Calculated properties

DD-r²SCANH with spin-orbit coupling gives Bi3ScO6 (space group R-3) an excess of the least direct gap over the band gap by DD-r2SCANH of 0.12 eV.
r²SCAN+rVV10 gives LiRhTe2 (space group P-3m1) a formation energy of -0.7 eV per atom.